Computed values

With LDA, we obtain for Al$_{2}$PtCo [P4/mmm] a magnetization M of 0.16 μ_B/atom.
Calculations on NbWSSe3 [P3m1] (+1% biaxial strain in the (0001) plane, other dimensions held) with PBE+D3(BJ) yield a near-Fermi-level density of states (DOS, window half-width ≈ 0.2 eV) of 0.455 states/eV per atom.
Calculations on chalcopyrite SnMgP$_{2}$ with RPBE yield a harmonic average of the effective mass of holes over crystal directions of 0.272 m₀.
With PBE, we obtain for orthorhombic NiGe [Pnma] (uniaxially strained by -0.75% along [100]) a near-Fermi-level density of states (DOS, window half-width ≈ 0.2 eV) of 0.325 states/eV per atom, an energy relative to the unstrained structure of 0.431 meV/atom and a longitudinal stress in uniaxial tension (+) or compression (−) of -1.081 GPa.
With PBEsol, we obtain for AcN [P63mc] (+1.5% biaxial strain in the (0001) plane) a lowest zone-center optical phonon frequency (negative if imaginary) of 66.37 1/cm.
With PBEsol, we obtain for ordered Ta$_{0.75}$Nb$_{0.25}$Co$_{2}$ [R3m] (spin polarization neglected) a near-Fermi-level density of states (DOS, window half-width ≈ 0.4 eV) of 1.432 states/eV per atom and a relative energy (reference: run with ferromagnetic initial moments) of 1.15 meV per Co atom.
Calculations on SnGeSi$_{2}$O$_{8}$ [Pm] with PBE yield an electron band mass of 0.31 m₀.
Calculations on ordered Ge$_{0.1875}$Si$_{0.8125}$ [Pm] ((001) in-plane biaxial strain of +0.75%) with PBE (remark: doubtful) yield an electron band mass of 0.27 m₀.
Calculations on cubic FeBaO$_{3}$ [Pm$\bar{3}$m] with LDA yield a near-Fermi-level density of states (DOS, window half-width ≈ 0.2 eV) of 0.229 states/eV per atom, a spin polarisation in the vicinity of the Fermi level of -24.87 % and a largest single-site spin moment (m$_{max}$) of 2.600 μB.
With PBE, we obtain for CdZn$_{2}$O$_{3}$ [Cmc2$_{1}$] (+3% (001) biaxial strain, out-of-plane dimension fixed) a lowest zone-center optical phonon frequency (negative if imaginary) of 77.89 1/cm.
With PBEsol+U, we obtain for a 2D form of V$_{2}$NiO$_{6}$ (isotropic in-plane strain of +0.5%) an ionization potential (IP) of 6.73 eV.
With EAM (force field), we obtain for NiCo$_{3}$ [P2/m] (remark: without LO-TO splitting) a highest-frequency Γ mode without LO–TO splitting of 369 1/cm.